First-principles data

Within r2SCAN meta-GGA, Pd2YF8 (space group No. 12) is found to have a nearest neighbours (Pd–F) of 1.95 Å and a nearest neighbours (Y–F) of 2.16 Å.

Ba8As3PCl4 (space group No. 166) was studied in r2SCAN+rVV10, where its electrons per atom (filled shells, Ba 5p) equals 6.0, its band centre from the valence band top (filled shells, Ba 5p) equals -12.87 eV, its electrons per atom (filled shells, As 4s) equals 1.8, its band centre from the valence band top (filled shells, As 4s) equals -8.28 eV, its electrons per atom (filled shells, As 4p) equals 5.0 and its band centre from the valence band top (filled shells, As 4p) equals -0.36 eV.

Ta3Sr2KO10 (space group No. 123) was studied in r2SCAN meta-GGA, where its electrons per atom (filled shells, K 3p) equals 6.0, its band centre from the valence band top (filled shells, K 3p) equals -11.67 eV, its electrons per atom (filled shells, Ta 5d) equals 2.4, its band centre from the valence band top (filled shells, Ta 5d) equals -3.44 eV, its electrons per atom (filled shells, O 2p) equals 5.0 and its band centre from the valence band top (filled shells, O 2p) equals -2.09 eV.

Within r2SCAN+U+rVV10 shifted to the HSE06 gap, CrNa2KBr6 (space group No. 146) is found to have an onset of direct absorption at 1 per μm of 3.35 eV, a computed onset above band gap of 0.06 eV, an onset of direct absorption at 10 per μm of 3.57 eV, a direct absorption at 589 nm of 0.00 per μm and an efficiency of an ideal solar cell 0.5 μm thick by direct absorption of 2.0 %.

CuMgP2O7 (space group P-1) was studied in r2SCAN meta-GGA, where its elastic constant (C44) equals 40.4 GPa, its elastic constant (C55) equals 27.0 GPa, its elastic constant (C66) equals 64.3 GPa, its elastic constant (C14) equals 10.4 GPa, its elastic constant (C15) equals -10.0 GPa and its elastic constant (C16) equals 4.4 GPa.

Ni12Ho2P7 (space group No. 174) was studied in r2SCAN meta-GGA, where its interband ε2 (3 eV) equals 11 and its interband ε2 (5 eV) equals 7.1.

CuCeCaSe3 (space group No. 63) was studied in r2SCAN+rVV10, where its quadrupole coupling size (Cu) equals 5.30 MHz and its highest NQR line (Cu) equals 2.87 MHz.

AmB4O7 (space group No. 31) was studied in r2SCAN meta-GGA, where its electrons per atom (filled shells, O 2p) equals 4.1 and its band centre from the valence band top (filled shells, O 2p) equals -7.54 eV.

AlGeSe3 (space group P-31m) was studied in r2SCAN+rVV10, where its nearest neighbours (Ge–Ge) equals 2.33 Å, its nearest neighbours (Ge–Se) equals 2.36 Å and its nearest neighbours (Al–Se) equals 2.61 Å.

Within r2SCAN meta-GGA, Ag4Sc (space group No. 139) is found to have a unscreened plasma energy of free electrons of 4.79 eV, a least unscreened plasma energy over polarisations of 4.62 eV, a lowest plasmon of 9.25 eV, a plasmonic quality −ε1/ε2 at 633 nm of 0.26, a sunlight absorbed by an opaque piece of 40 % and a daylight through a 10 nm film of 29 %.

HgMn3O7 (space group R-3) was studied in HSE06 hybrid DFT, where its computed band gap equals 2.9 eV.

Ce2Tl5F12 (space group No. 12) was studied in r2SCAN+U, where its sizes of spin moments (with spin-orbit coupling, Ce) equals 0.47 μB and its net spin moment (with spin-orbit coupling) equals 0.97 μB per formula unit.